DFT results

- tetragonal CuGaSiSe4 (I-4, tetragonal), hole transport: HSE06 + SOC maximum S²σ/τ at 300 K 29 ×10¹⁰ W/(m K² s), maximum S²σ/τ at 600 K 56 ×10¹⁰ W/(m K² s), maximum S²σ/τ at 900 K 65 ×10¹⁰ W/(m K² s)
- SrZnSb2 (Pnma), electrons: r2SCAN + SOC (remark: The undoped crystal's own electrons and holes change the coefficient by 10 μV/K or more up to 10²⁰ per cm³ at 300 K, up to 10²⁰ at 600 K and up to 10²⁰ at 900 K, and the second set's often at heavier doping and lower temperature too. Those values, of which some even have their sign reversed, hang on the overlap, and on giving electrons and holes the same relaxation time. r2SCAN can close a real gap) (S²σ/τ)_max at T = 300 K subject to abs(S) ≥ 100 μV/K 29 ×10¹⁰ W/(m K² s)
- aluminate sodalite Cd4Al6O12S, hole transport: HSE06 + SOC (remark: The holes are so heavy that they may hop rather than move in bands, which the calculation assumes) maximum S²σ/τ at 300 K 7.7 ×10¹⁰ W/(m K² s), maximum S²σ/τ at 600 K 7.7 ×10¹⁰ W/(m K² s), maximum S²σ/τ at 900 K 8.7 ×10¹⁰ W/(m K² s)
- tetragonal Ba2Sr2P2O (I4/mmm, tetragonal), hole transport: r2SCAN + SOC (remark: The undoped crystal's own electrons and holes change the coefficient by 10 μV/K or more up to 10¹⁸ per cm³ at 900 K, and the second set's often at heavier doping and lower temperature too. Those values hang on the gap, and on giving electrons and holes the same relaxation time. r2SCAN usually makes a gap too narrow. HSE06 gives these bands a gap of 1.19 eV) maximum S²σ/τ at 300 K 7.3 ×10¹⁰ W/(m K² s)
- trigonal AgMgGaF6 (P-31c, trigonal), hole transport: HSE06 + SOC (remark: The holes are so heavy that they may hop rather than move in bands, which the calculation assumes) maximum S²σ/τ at 300 K 20 ×10¹⁰ W/(m K² s)
- hexagonal WMoSe3S (P-6m2, hexagonal), n-type carriers: HSE06 + SOC maximum S²σ/τ at 300 K 4.2 ×10¹⁰ W/(m K² s), maximum S²σ/τ at 600 K 12 ×10¹⁰ W/(m K² s), maximum S²σ/τ at 900 K 25 ×10¹⁰ W/(m K² s)
- rhombohedral Sc(H2PO4)3 (R3c, rhombohedral), hole transport: r2SCAN + SOC (remark: The holes are so heavy that they may hop rather than move in bands, which the calculation assumes) maximum S²σ/τ at 300 K 5.5 ×10¹⁰ W/(m K² s), maximum S²σ/τ at 600 K 6.2 ×10¹⁰ W/(m K² s), maximum S²σ/τ at 900 K 6.0 ×10¹⁰ W/(m K² s)
- Sc2O2(SeO3) (P21/c), electrons: HSE06 + SOC maximum S²σ/τ at 900 K 14 ×10¹⁰ W/(m K² s)
- tetragonal AgCuIn2Se4 (I-42m, tetragonal), hole transport: HSE06 + SOC (S²σ/τ)_max at T = 300 K subject to abs(S) ≥ 100 μV/K 7.1 ×10¹⁰ W/(m K² s)
- monoclinic Ca3AlN3 (P21/c, monoclinic), n-type carriers: HSE06 + SOC maximum S²σ/τ at 300 K 8.5 ×10¹⁰ W/(m K² s), maximum S²σ/τ at 600 K 16 ×10¹⁰ W/(m K² s)
- TlInS2-III (P63/mmc, hexagonal), hole transport: r2SCAN + SOC (remark: The undoped crystal's own electrons and holes change the coefficient by 10 μV/K or more up to 10¹⁸ per cm³ at 600 K and up to 10¹⁹ at 900 K, and the second set's often at heavier doping and lower temperature too. Those values hang on the gap, and on giving electrons and holes the same relaxation time. r2SCAN usually makes a gap too narrow. HSE06 gives these bands a gap of 0.82 eV) (S²σ/τ)_max at T = 900 K subject to abs(S) ≥ 100 μV/K 28 ×10¹⁰ W/(m K² s)
- rhombohedral Ba2Zr7O16 (R-3, rhombohedral), hole transport: HSE06 + SOC maximum S²σ/τ at 300 K 7.0 ×10¹⁰ W/(m K² s), maximum S²σ/τ at 600 K 19 ×10¹⁰ W/(m K² s), maximum S²σ/τ at 900 K 23 ×10¹⁰ W/(m K² s)
- marcasite FeTe2 (Pnnm, orthorhombic), n-type carriers: HSE06 + SOC maximum S²σ/τ at 300 K 31 ×10¹⁰ W/(m K² s), maximum S²σ/τ at 600 K 75 ×10¹⁰ W/(m K² s), maximum S²σ/τ at 900 K 95 ×10¹⁰ W/(m K² s)
- tetragonal CuIn5Se4S4 (P-42m, tetragonal), hole transport: HSE06 + SOC maximum S²σ/τ at 300 K 15 ×10¹⁰ W/(m K² s)
- monoclinic Ba2Ni3O8 (C2/m, monoclinic), hole transport: HSE06 + SOC maximum S²σ/τ at 300 K 11 ×10¹⁰ W/(m K² s), maximum S²σ/τ at 600 K 15 ×10¹⁰ W/(m K² s), maximum S²σ/τ at 900 K 16 ×10¹⁰ W/(m K² s)
- monoclinic Ba2Si3O8 (P21, monoclinic), hole transport: HSE06 + SOC (remark: The holes are so heavy that they may hop rather than move in bands, which the calculation assumes) maximum S²σ/τ at 300 K 1.3 ×10¹⁰ W/(m K² s), maximum S²σ/τ at 600 K 1.2 ×10¹⁰ W/(m K² s), maximum S²σ/τ at 900 K 1.2 ×10¹⁰ W/(m K² s)
- rhombohedral ordered Ca2Ge0.5Si0.5 (R-3m, rhombohedral), hole transport: HSE06 + SOC maximum S²σ/τ at 300 K 45 ×10¹⁰ W/(m K² s), maximum S²σ/τ at 600 K 59 ×10¹⁰ W/(m K² s), maximum S²σ/τ at 900 K 66 ×10¹⁰ W/(m K² s)
- HfSiSe (P4/nmm), electrons: r2SCAN + SOC (remark: The undoped crystal's own electrons and holes change the coefficient by 10 μV/K or more up to 10²¹ per cm³ at 300 K, up to 10²¹ at 600 K and up to 10²¹ at 900 K, and the second set's often at heavier doping and lower temperature too. Those values hang on the overlap, and on giving electrons and holes the same relaxation time. r2SCAN can close a real gap. HSE06 gives these bands no gap) maximum S²σ/τ at 900 K 0.85 ×10¹⁰ W/(m K² s)
- hexagonal Ge2Sb2Te5 (P-3m1), electrons: HSE06 + SOC (S²σ/τ)_max at T = 300 K subject to abs(S) ≥ 100 μV/K 4.3 ×10¹⁰ W/(m K² s)
- orthorhombic SrP8N14 (Cmcm, orthorhombic), n-type carriers: r2SCAN + SOC maximum S²σ/τ at 900 K 18 ×10¹⁰ W/(m K² s)
- monoclinic CaSnS2 (P21/m, monoclinic), hole transport: r2SCAN + SOC (remark: The undoped crystal's own electrons and holes change the coefficient by 10 μV/K or more up to 10¹⁸ per cm³ at 900 K, and the second set's often at heavier doping and lower temperature too. Those values hang on the gap, and on giving electrons and holes the same relaxation time. r2SCAN usually makes a gap too narrow. HSE06 gives these bands a gap of 0.81 eV) (S²σ/τ)_max at T = 900 K subject to abs(S) ≥ 100 μV/K 33 ×10¹⁰ W/(m K² s)
- type-II clathrate Ge (Fd-3m, cubic), hole transport: HSE06 (S²σ/τ)_max at T = 300 K subject to abs(S) ≥ 100 μV/K 23 ×10¹⁰ W/(m K² s)
- triclinic C14H26CdN2O12 (P-1, triclinic), hole transport: r2SCAN + SOC (remark: The holes are so heavy that they may hop rather than move in bands, which the calculation assumes) maximum S²σ/τ at 300 K 4.5 ×10¹⁰ W/(m K² s), maximum S²σ/τ at 600 K 4.2 ×10¹⁰ W/(m K² s), maximum S²σ/τ at 900 K 3.8 ×10¹⁰ W/(m K² s)
- rhombohedral Bi2MgTe4 (R-3m, rhombohedral), hole transport: HSE06 + SOC maximum S²σ/τ at 300 K 3.6 ×10¹⁰ W/(m K² s), maximum S²σ/τ at 600 K 17 ×10¹⁰ W/(m K² s), maximum S²σ/τ at 900 K 34 ×10¹⁰ W/(m K² s)
- tetragonal Ba5Hf4S13 (I4/mmm, tetragonal), hole transport: r2SCAN + SOC (remark: The undoped crystal's own electrons and holes change the coefficient by 10 μV/K or more up to 10¹⁹ per cm³ at 900 K, and the second set's often at heavier doping and lower temperature too. Those values hang on the gap, and on giving electrons and holes the same relaxation time. r2SCAN usually makes a gap too narrow. HSE06 gives these bands a gap of 1.37 eV) maximum S²σ/τ at 300 K 16 ×10¹⁰ W/(m K² s), maximum S²σ/τ at 600 K 28 ×10¹⁰ W/(m K² s), maximum S²σ/τ at 900 K 39 ×10¹⁰ W/(m K² s)
- Ca4Ti3O10 (Pbca), holes: r2SCAN + SOC (remark: The holes are so heavy that they may hop rather than move in bands, which the calculation assumes) maximum S²σ/τ at 300 K 15 ×10¹⁰ W/(m K² s), maximum S²σ/τ at 600 K 20 ×10¹⁰ W/(m K² s), maximum S²σ/τ at 900 K 22 ×10¹⁰ W/(m K² s)
- nevskite (BiSe) (P-3m1), holes: HSE06 + SOC maximum S²σ/τ at 300 K 4.5 ×10¹⁰ W/(m K² s), maximum S²σ/τ at 600 K 4.3 ×10¹⁰ W/(m K² s), maximum S²σ/τ at 900 K 2.8 ×10¹⁰ W/(m K² s)
- monoclinic CdCN3H6Br3 (C2/c, monoclinic), hole transport: r2SCAN + SOC maximum S²σ/τ at 900 K 16 ×10¹⁰ W/(m K² s)
- triclinic BaSb2F12 (P-1, triclinic), hole transport: r2SCAN + SOC (remark: The holes are so heavy that they may hop rather than move in bands, which the calculation assumes) maximum S²σ/τ at 600 K 6.3 ×10¹⁰ W/(m K² s), maximum S²σ/τ at 900 K 6.0 ×10¹⁰ W/(m K² s)
- Ba3SrY2Sb2O12 (R3), electrons: HSE06 + SOC maximum S²σ/τ at 300 K 6.7 ×10¹⁰ W/(m K² s)
- tetragonal Ba3Sn2 (P43212, tetragonal), n-type carriers: HSE06 + SOC maximum S²σ/τ at 300 K 9.0 ×10¹⁰ W/(m K² s), maximum S²σ/τ at 600 K 14 ×10¹⁰ W/(m K² s), maximum S²σ/τ at 900 K 16 ×10¹⁰ W/(m K² s)
- 27R-SiC (R3m), electrons: r2SCAN + SOC (S²σ/τ)_max at T = 600 K subject to abs(S) ≥ 100 μV/K 17 ×10¹⁰ W/(m K² s), (S²σ/τ)_max at T = 900 K subject to abs(S) ≥ 100 μV/K 29 ×10¹⁰ W/(m K² s)